Calculated properties

Formula  Symmetry  Method  Formation energy [eV per atom]
GaPtZr  P6_3/mmc, No. 194  MS0  -1.0
AlIn3O12Sc4  P-1, No. 2  DFT-PBEsol  -2.7